{"compound": "GaB2N2As", "space_group": "P3m1", "method": "BEEF-vdW", "formation energy [eV per atom]": -0.02}
{"compound": "Na4HClBr2", "space_group": "P2/m", "method": "SevenNet-0 (machine-learned potential)", "formation energy [eV per atom]": -1.31}
{"compound": "HgSnBiAs", "space_group": "I2_12_12_1", "method": "PET-OMat-S (machine-learned potential)", "formation energy [eV per atom]": 0.09}
{"compound": "rubidium pentafluoroantimonate", "space_group": "Cmcm", "method": "r2SCAN+SOC", "remark": "doubtful: it includes the strain energy of another functional's geometry", "formation energy [eV per atom]": -2.83}
{"compound": "KNa2P", "space_group": "Fm-3m", "method": "DFT (PBEsol)", "formation energy [eV per atom]": -0.27}
{"compound": "Ge3C", "space_group": "R3m", "method": "OFR2", "remark": "doubtful: it includes the strain energy of another functional's geometry", "formation energy [eV per atom]": 0.51}
{"compound": "Lu4Pd3PtP4", "space_group": "Fmm2", "method": "DFT (PBEsol)", "formation energy [eV per atom]": -1.25}
{"compound": "ordered Mg0.4Zn0.6Se", "space_group": "R3m", "method": "DFT (PBEsol)", "formation energy [eV per atom]": -0.87}
{"compound": "Ba2IrZnN", "space_group": "P4/mmm", "method": "HSE06 hybrid DFT", "formation energy [eV per atom]": -0.40}
{"compound": "AuCuIn4", "space_group": "I422", "method": "HSE06 hybrid DFT", "remark": "doubtful: it includes the strain energy of another functional's geometry", "formation energy [eV per atom]": -0.12}
{"compound": "Sr2LaTaO6", "space_group": "C2/m", "method": "r2SCAN meta-GGA", "formation energy [eV per atom]": -3.40}
{"compound": "ordered Sc0.5Ga0.5N", "space_group": "Pmmn", "method": "WC", "remark": "doubtful: it includes the strain energy of another functional's geometry", "formation energy [eV per atom]": -1.09}